formula & space group & functional & bulk modulus [GPa] \\
\hline
LaIrNi2 & R3m & PET-OMat-S (machine-learned potential) & 99 \\
Hf1 S6 Sn1 Ti1 & Cm & PET-MAD-S 1.6+D3(BJ) (machine-learned potential) & 36 \\
Co1 Fe1 Mn1 Pt1 & P4mm & PBEsol & 178 \\
Co2 Ni4 Pd1 & R-3m & EAM (force field) & 174 \\
Ba2 Cu1 Li1 Se6 Y2 & Pm & PBEsol & 47 \\
Ca1 Co4 La1 P4 & P4/mmm & SevenNet-0 (machine-learned potential) & 89 \\
Ag2 F6 Ga1 Pd1 & P-1 & SevenNet-l3i5 (machine-learned potential) & 37 \\
ordered Cd0.6Zn0.4S0.6Te0.4 & Cm & PBEsol & 56 \\
Cu1 Pd2 Pt1 & Cmcm & PBEsol & 214 \\
ordered LiMg0.25Zn0.25Cd0.5As & I-42m & PET-MAD-S 1.6 (machine-learned potential) & 53 \\
TaVMo & P4/nmm & PBEsol & 223 \\
Ag3 Au1 La4 Si4 & Imm2 & r²SCAN & 84 \\